With LAK on r2SCAN geometries, we obtain for an O atom (bonded to 2 In and 2 Zn; 3.02 Å from the defect) at interstitial H (charge -1; as H on metal; nearest metals In at 1.8 Å, In at 1.9 Å, In at 2.1 Å, Zn at 3.1 Å and In at 3.4 Å) in amorphous In-Zn oxide (In:Zn = 5:1) (remark: such values missed their lab check; a learned potential made the glass; the structure isn't a minimum in HSE06; usually not the lowest form at this charge) a ¹⁷O NMR quadrupolar coupling parameter C_Q of -1.91 MHz.

Calculations on InGaZnO4 (R3m) with V on 11.1% of the Ga sites (1.4×10²¹ cm⁻³) (crystal with Ga and Zn in separate layers, periodic array of neutral dopants, at the undoped r2SCAN lattice, site symmetry m, no spin-orbit coupling) with TASK on r2SCAN geometries (remark: not checked against measurements) yield a calculated host Eg without dopants of 2.671 eV.